## Mo3Al8 (#12), O interstitial adjacent to a Mo monovacancy, vacancy on the 2a Mo site, cell with β = 101°
DFT (r2SCAN) results
relaxation volume (220-site supercell): 1.1 Å³
distance from the defect atom to the nearest Al atom: 1.86 Å
distance from the O defect atom to the center of the vacant site: 1.53 Å

## Al2O3, struck Al lattice atom, corundum structure, bonded to 6 O, 190-atom cell at 0 K, kicked about 3° off [000-1], 61° from pointing at a bonded neighbour, on a line that passes 0.2 Å from the Al atom 3.8 Å ahead
r²SCAN molecular dynamics results
remark: not checked against measurements
energy stored in the relaxed damage (after a recoil of 15.7 eV): 2.31 eV
energy stored in the relaxed damage (after a recoil of 17.2 eV): 2.31 eV
energy stored in the relaxed damage (after a recoil of 20.6 eV): 2.31 eV
energy stored in the relaxed damage (after a recoil of 24.8 eV): 2.31 eV
energy stored in the relaxed damage (after a recoil of 56.3 eV): 2.31 eV
energy stored in the relaxed damage (after a recoil of 61.6 eV): 7.57 eV

## clean Al(111), F atom (in F4W; bonded to W) of the adsorbed product of the step WF5* → WF4* + F* (earlier: WF6 dissociates at its bond to F), coverage 0.91 per nm²
r²SCAN+rVV10 results
remark: not fully relaxed in its magnetic state; may be in another magnetic state; the product may have lower forms
bond length F-W: 1.87 Å
height above the adsorbate-free surface's top heavy atom: 3.1 Å

## bare Ge(100) slab with p(2×2) dimer buckling, surface Ge atom (bonded to 3 Ge, and to C of the adsorbate; 0.4 Å below the adsorbate-free surface's top heavy atom) beside reacted Pt(MeCp)Me3 (split into C8H13Pt (on Ge) and CH3 (on Ge)), coverage 0.78 per nm²
r²SCAN on r²SCAN+rVV10 geometries results
remark: other products may be lower
Bader charge of Ge (ground state): 0.35 e
Bader charge of Ge (with the core hole, counting its charge): 0.05 e